PBEsol ΔSCF on r2SCAN+rVV10 geometries predicts that a surface W atom (bonded to 10 W, and to O of the adsorbate; 0.1 Å above the adsorbate-free surface's top heavy atom; one of 2 alike) beside intact adsorbed CoCp(CO)2 on clean W(110) surface (at a coverage of 0.88/nm²) (remark: its lab check passed, but had no case like this; at best metastable, as a reacted form is lower) has a binding energy of the W 4f7/2 photoemission line (zero at the Fermi level, calibrated using one measured line) of 31.39 eV and a binding energy offset of the tungsten 4f7/2 photoemission peak from the substrate's own peak of 0.00 eV.